We ran DFT-r2SCAN on half-Heusler GdPtSb and found that its average electron effective mass is 0.06 m0.
When Ac2CuOsO8 [P-1] is calculated with DFT-r2SCAN, the average electron effective mass is 1.40 m0.
We ran r2SCAN+rVV10 on trigonal Rb2LiAlBr6 [P-3m1, No. 164] and found that its average electron effective mass is 0.54 m0.
We ran DFT-r2SCAN on monoclinic RbPH2 [C2/c, No. 15] and found that its average electron effective mass is 0.55 m0.
We ran r2SCAN+U+rVV10 on tetragonal Tl2VCl5F [I4mm, No. 107] and found that its average electron effective mass is 5.00 m0.
We ran r2SCAN+U on NaZnCo2F8 [Cmmm] and found that its average electron effective mass is 23.00 m0.
When RbSnBrCl2 [P21/m] is calculated with r2SCAN+rVV10, the average electron effective mass is 1.40 m0.
We ran r2SCAN+rVV10 on monoclinic Cu2NpCl6 [P21/c, No. 14] and found that its average electron effective mass is 21.00 m0.
We ran r2SCAN+U on triclinic AgCr2O6 [P-1, No. 2] and found that its average electron effective mass is 5.10 m0.
We ran DFT-r2SCAN on monoclinic Ba2Yb(BO3)2Cl [P21/m, No. 11] and found that its average electron effective mass is 13.00 m0.
When monoclinic Sr4GeN4 [C2/c, No. 15] is calculated with DFT-r2SCAN, the average electron effective mass is 0.31 m0.
We ran r2SCAN+U on monoclinic CaNbWO6 [Pc, No. 7] and found that its average electron effective mass is 3.00 m0.